Calculated properties

r2SCAN+rVV10 run on rhombohedral Li2AgScI6 [R3, #146] finished: calculated lowest direct bandgap including spin-orbit interaction = 2.14 eV
r2SCAN+rVV10 run on orthorhombic C2H3Cl3GaN [Pnma, #62] finished: formation energy per atom = -0.61 eV per atom